1. AlN2Ti (space group I4_1/amd), In on the Ti site, ordered alloy: optB86b-vdW on r2SCAN geometries (remark: not checked against measurements) dissolution energy of In with elemental bulk In and Ti as reference states 5.62 eV
2. freestanding HfO2 membrane with (111) faces and 5 cation layers, derived from the monoclinic P21/c polymorph, 3 HCl(ads) per side per cell, cell area 49 Å²: one-shot HSE06 on r2SCAN+rVV10 orbitals and geometries (remark: not checked against measurements; sensitive to the arrangement of H) shift in bulk-based ionization potential from the bare-slab value (averaged over both surfaces) 1.69 eV
3. 3R-MoS2, Au on the Mo site: HSE06 (remark: a charge may not be stable) highest stable charge state 1 e, lowest charge state that is stable -2 e
4. clean Ru(0001), band of the in-plane vibration of H bonded to three Ru (the higher in wavenumber of 2 such; one mode per cell) at the reacting site before the step C5H5* + H* → CpH (earlier: CpH dissociates at a bond to H), cell area 1.0 nm²: rev-vdW-DF2 (remark: not checked against measurements) surface-normal component of the infrared intensity per cell 0.2 km/mol
5. HfZrO4 (space group Pc), Y on Hf's site next to Y on Zr's site, polar orthorhombic phase, Hf and Zr in alternate (001) planes, charge 0, atom: Y with 7 O at 2.17 to 2.38 Å, part of the defect: PBEsol ΔSCF on r2SCAN geometries (remark: such values missed their lab check, which had only other elements) Y 3d binding energy minus that of yttrium substituting for hafnium in charge state -1 0.17 eV
6. Si (space group Fd-3m), Ir on Si's site at the 90° Shockley partial, Burgers vector 1/6⟨112⟩, line along ⟨110⟩, glide plane (111), core structure: glide set, with the single-period reconstruction, one defect per 15.4 Å of line: r²SCAN Ir nearest-neighbour distance at the dislocation core (q = -1) 2.28 Å, q_Löwdin(Ir) at the dislocation core, defect charge q = -1 0.16 e, distance of the lowest-energy site from the dislocation core centre, charge state -1 0.8 Å, excess Voronoi volume of its most stable site in the clean dislocation core, for charge state -1 0.0 %
7. pristine NiSi(010) in the Pnma setting with b as the smallest lattice parameter, I atom (bonded to Si of the surface) of reacted HfI4 (split into HfI2 (on Ni and Si), I (on Ni) and I (on Si)), at a coverage of 0.89/nm²: RPBE ΔSCF on r2SCAN+rVV10 geometries (remark: not checked against measurements; the thin slab distorts; the surface is metastable, as it has a lower form; other products may be lower) I 3d5/2 binding energy shift relative to I bonded to Hf in gas-phase HfI4 (work function of the adsorbate-free surface added) -2.41 eV
8. clean Nb(110), ordered monolayer of the carboxylic acid C11H5F17O2 (R-COOH → RCOO* + ½ H2, R = 1H,1H,2H,2H-perfluorodecyl), 2-molecule cell, 3.72 molecules/nm²: r2SCAN+rVV10 on rev-vdW-DF2 geometries (remark: not checked against measurements; a carboxylate has bent over, and binds through its carbon too) energy of reaction per attached molecule starting from the unfunctionalised substrate and the gas (negative if downhill) -4.30 eV
9. hydrogen interstitial defect in amorphous In-Si-Zn oxide of metal composition In:Si:Zn = 3:1:2, number of atoms: 145, sample index: 1: HSE06 (relaxed in HSE06) + transition-state theory with r2SCAN prefactors (remark: a learned potential made the glass; the activation energy is too high, to judge by measurements on In-Ga-Zn oxides) log₁₀ Dq (cm² s⁻¹), q = +1, at 100 °C -18.8, log₁₀ Dq (cm² s⁻¹), q = +1, at 200 °C -15.1, log₁₀ Dq (cm² s⁻¹), q = +1, at 300 °C -12.7, log₁₀ Dq (cm² s⁻¹), q = +1, at 400 °C -11.1
10. α-cristobalite SiO2(101) with 4.9 single silanols per nm², reaction O-Ni(acac)* + H2O → O-Ni(OH)* + Hacac (co-reactant's ligand exchange; following O-H* + Ni(acac)2 → O-Ni(acac)* + Hacac; the grafted Ni is bonded to one O and one OH of the surface), 1.63 nm² cell: RPBE//r2SCAN+rVV10 (remark: not checked against measurements; its electronic state is in doubt) reaction energy from separated reactants to adsorbed products, before desorption 0.94 eV, desorption energy of the gas-phase product 0.19 eV
11. interstitial H atom near the interface of a SiO2 layer on Si(111), depth of 3.4 Å in amorphous SiO2 from interface 1, 1 O neighbor(s) in charge state +1, 1 Si neighbor(s) in charge state -1: TASK (remark: one site in one model; one charge is only metastable; includes a wider rearrangement of the stack; its rebonding leaves an atom further out short of a bond; the H stays a proton, with its electrons on the stack's own atoms; the same calculation in HSE06 missed its lab check) thermodynamic charge-state transition energy (0/-1) from the top of the silicon valence band -0.13 eV
12. reaction Si2H6* → 2 SiH3* on Si-terminated C54-TiSi2(111) precovered with 15.4 F per nm², surface cell area 1.36 nm²: rev-vdW-DF2 (remark: this method missed its lab check on clean surfaces' barriers; the surface itself rearranges; the layer rearranges into a lower form than its reference; it may split as it lands; the layer has a lower arrangement that the search missed; counts from the reactant's rearranged layer; the top may be too high, as its layer is in a higher form than the reactant's; may include a further rebuilding of the surface; only an estimate, as no saddle converged) ETS − EIS, with the adsorbed reactant as initial state 3.06 eV
13. MgSe4Zn3 (space group P-43m), interstitial O atom, ordered alloy: DD-RSH-CAM (remark: a lower state may be missing; this method missed its lab check on levels) zero-phonon line energy E_ZPL for capture of an electron by the defect with charge +1 2.91 eV, lattice reorganization energy λ (e⁻ capture, initial q = +1) 0.66 eV, avg. phonon energy (e⁻ capture at q = +1) 48 meV, classical barrier for nonradiative electron capture in the +1 charge state 1.90 eV, emission peak energy for radiative electron capture in charge state +1 2.24 eV, emission linewidth at room temperature for electron capture by the +1 charge state 0.49 eV
14. Al(CH3O)2(CH3) + CH3OH → Al(CH3O)3 + CH4 (gas-phase protonolysis): ωB97M-V//ωB97X-D3(BJ) transmission coefficient κ (Eckart tunneling, highest TS, 100 °C) 1, transmission coefficient κ (Eckart tunneling, highest TS, 200 °C) 1, transmission coefficient κ (Eckart tunneling, highest TS, 300 °C) 1, transmission coefficient κ (Eckart tunneling, highest TS, 400 °C) 1
15. AlN, N interstitial neighboring Ga on the Al site, charge +2, spin 1/2, about C1 symmetry, nucleus: N with 4 Al at 1.83 to 1.90 Å, 3.7 Å from the atom with the most spin: DD-PBE0 on HSE06 geometries isotropic part of the nitrogen-14 hyperfine tensor 4.57 MHz, ¹⁴N dipolar HFCC A_dip (A∥ = A_iso + 2A_dip) 1.53 MHz, ¹⁴N nuclear quadrupole coupling constant -0.35 MHz, Voronoi atomic spin population ρ 0.027 electrons
16. NiAl(110)/O-terminated α-quartz SiO2(0001) coincidence interface with Co substituted on Al sites, substitutional on Al (3.4 Å from the interface plane, one solute per 1.74 nm²), 15:8 commensurate cells, misorientation 30°, SiO2 strains 2.9% and 0.8%: r²SCAN (remark: not checked against measurements; an idealized interface, with no sites tried inside the SiO2; the partner has distorted) segregation energy relative to a substitutional site in bulk NiAl (negative = favorable segregation) -0.09 eV
17. encounter complex of Pt(CH3)2(CO)2 and SiCl2 preceding the gas-phase insertion that yields Pt(SiCl2CH3)(CH3)(CO)2, S = 0: PW6B95-D3(BJ)//ωB97X-D3(BJ) (remark: not checked against measurements) enthalpy relative to the separated reactants at 298 K -51.7 kJ mol⁻¹
18. hydroxyl-terminated α-Al2O3(0001) (15.3 μ-OH/nm²), band of the C-H stretch of CH bonded to two C (5 modes per cell) at the reacting site after the step O-H* + SiPh(OMe)3 → O-SiPh(OMe)2* + MeOH, cell area 1.4 nm²: r2SCAN+rVV10 (remark: not checked against measurements; the product may have lower forms) surface-normal component of the infrared intensity per cell 3.6 km/mol
19. Ti2AlN (space group P63/mmc), Ag migration by the vacancy mechanism, on Al's site, paired with a vacancy of Al: r²SCAN Ag magnetic moment at the saddle point 0 μB, relaxation volume ΔV_rel at the transition state 5.1 Å^3, shortest Ag–Ti separation in the transition-state geometry 2.84 Å, shortest Ag–Al separation in the transition-state geometry 2.90 Å
20. Al7GaN8 (space group Cm), Br on the N site, chemically ordered alloy, 4b position with a first shell of 3 Al and 1 Ga at a mean radius of 1.90 Å: r2SCAN with HSE06 band edges zero-phonon energy for hole capture at a centre of charge +1 4.24 eV, lattice reorganization energy λ (h⁺ capture, initial q = +1) 1.26 eV, average phonon energy for hole capture in charge state +1 71 meV, S (Huang–Rhys, lower bound) for h⁺ capture at q = +1 17.6, classical barrier for nonradiative hole capture in charge state +1 1.76 eV, emission linewidth at room temperature for hole capture by the +1 charge state 0.75 eV
21. wurtzite ZnO (space group P63mc), Ag on Zn's site next to Mg on Zn's site, charge -1, atom: Mg with 4 O at 1.91 to 1.96 Å, part of the defect: HSE06 ΔSCF on r2SCAN geometries (remark: such values missed their lab check, which had only other elements; the frozen core may make Mg's shifts 10 to 20% too large) Mg 2p binding energy minus that of magnesium substituting for zinc in charge state 0 -0.56 eV
22. oxidation of the Si–Ge bond in SiH3-GeH3 (a cluster model of SiGe) by aqueous H2O2 in the presence of HF, +3 explicit H2O, [etchant] = 1 mol/L, preassociated, alternative to the lowest path, single-step oxidation: LC-ωPBE-D3(BJ)/SMD//B3LYP-D4 (remark: this method missed its lab check; ωB97M-V's barriers for Ge and SiGe are far above those from measured etch rates) effective activation Gibbs energy at 25 °C (maximum rise above the lowest preceding minimum, reactants included) 155.2 kJ mol⁻¹
23. the aqueous oxidation of the Si-H bond of Si(SiH3)(OH)2-H (a cluster model of silicon) by peracetic acid with HF, 3 further explicit waters, etchant at 1 mol/L, its parts already together, multistep oxidation: ωB97M-V/C-PCM//B3LYP-D4 (remark: this method missed its lab check) free energy of the pre-reaction complex with respect to the isolated reactants at 25 °C 13.8 kJ mol⁻¹, free energy of TS1 with respect to the isolated reactants at 25 °C (Si–O formation with 3 H transfers) 62.4 kJ mol⁻¹, Gibbs free energy of the intermediate (adduct) relative to the separated reactants at 25 °C 44.5 kJ mol⁻¹, Gibbs energy of the second transition state relative to the separated reactants, H–O forms, Si–H breaks, O–O breaks and 4 H transfers, 25 °C 108.9 kJ mol⁻¹, Gibbs free energy of the product complex relative to the separated reactants at 25 °C -461.3 kJ mol⁻¹
24. amorphous In-Ga-Zn-O (In:Ga:Zn = 2:1:3), O atom (bonded to 2 In, 1 Ga and 1 Zn; 3.77 Å from the defect) at interstitial H (charge +1; as a hydroxyl; nearest metals Zn at 2.2 Å, Zn at 2.4 Å, Zn at 2.4 Å, Zn at 2.5 Å and Zn at 3.2 Å): HSE06 on r2SCAN geometries (remark: such values missed their lab check; a learned potential made the glass; includes a lasting rearrangement of the glass) nuclear quadrupole coupling constant C_Q of ¹⁷O -3.70 MHz
25. amorphous GaZnO_x (Ga/Zn = 1/1), Zn atom (bonded to 4 O; 2.72 Å from the defect) at interstitial H (charge -1; as a hydroxyl; nearest metals Zn at 2.6 Å, Ga at 2.6 Å, Zn at 2.7 Å, Zn at 2.8 Å and Ga at 2.9 Å): r²SCAN (remark: such values missed their lab check; a learned potential made the glass; metals trap two of the electrons; the sign means little, as η is near 1) ⁶⁷Zn quadrupolar coupling constant C_Q 21.4 MHz, ηQ 0.93
26. amorphous In-Ga-Zn-O (In:Ga:Zn = 2:1:1), In atom (bonded to 4 O and 1 H; to 6 O without the defect; 1.86 Å from the defect) at an O vacancy holding one H (charge -1; as H on metal; the missing O was bonded to 3 In and 1 Zn; nearest metals Zn at 1.7 Å, In at 1.9 Å, In at 2.0 Å, In at 2.4 Å and Ga at 3.7 Å): LAK on r2SCAN geometries (remark: such values missed their lab check, which had only other elements; a learned potential made the glass; it may ionize in a larger cell; metals trap two of the electrons, and in HSE06 such forms are almost never as stable as charge +1) C_Q(¹¹⁵In) 163 MHz
27. Ir (space group Fm-3m), silver as a solute on the (111) face, stepped (332) slab, no reconstruction, step type: B (close-packed, triangular microfacet), terrace width: 12.5 Å, coverage: 1 Ag per 8.1 Å of step, adatom site: terrace hcp: PBEsol (remark: not checked against measurements; on a coarse k-mesh) energy above the most favorable adatom position on the terrace 0.05 eV
28. amorphous InZnO_x (In/Zn = 5/1), O atom (bonded to 3 In and 1 Zn; 3.89 Å from the defect) at an O vacancy with one H 4.1 Å away (charge +1; as H on metal; the missing O was bonded to 4 In; the metals nearest to the vacant site are In at 2.2 Å, In at 2.3 Å, In at 2.5 Å, In at 2.7 Å and Zn at 2.9 Å): HSE06 on r2SCAN geometries (remark: such values missed their lab check; a learned potential made the glass) nuclear quadrupole coupling constant C_Q of ¹⁷O 1.98 MHz
29. vacancy-compensated Ti-doped Zn0.67Mg0.33O in the layered hexagonal phase, kept flat, with 4.17% Ti and 4.17% vacancies per cation site, relaxed lattice parameters and positions (zero stress), one Zn28Mg16Ti2O48 SQS, no configurational averaging: HSE06 on r2SCAN+rVV10 geometries (remark: this method missed its lab check) computed E_gap (counting any defect levels) 3.36 eV
30. amorphous In-Ga-Zn oxide (In:Ga:Zn = 1:4:1), Zn atom (bonded to 4 O; 2.39 Å from the defect) at interstitial H (charge +1; as a hydroxyl; nearest metals Zn at 2.4 Å, Ga at 2.6 Å, In at 2.7 Å, Ga at 2.9 Å and Ga at 3.3 Å): HSE06 on r2SCAN geometries (remark: such values missed their lab check; a learned potential made the glass) ⁶⁷Zn quadrupolar coupling constant C_Q 18.6 MHz
31. amorphous GaZnO_x (Ga/Zn = 2/1), Ga atom (bonded to 4 O; 3.96 Å from the defect) at an O vacancy (charge +2; the missing O was bonded to 2 Ga and 1 Zn; nearest metals Ga at 2.3 Å, Zn at 2.3 Å, Ga at 2.4 Å, Ga at 3.1 Å and Ga at 3.4 Å): HSE06 on r2SCAN geometries (remark: such values missed their lab check; a learned potential made the glass) quadrupole interaction constant C_Q of the ⁷¹Ga nucleus -12.1 MHz
32. MgSe2Zn (space group P-4m2), C on the Zn site, ordered alloy: HSE06 emission linewidth at room temperature for hole capture by the 0 charge state 0.49 eV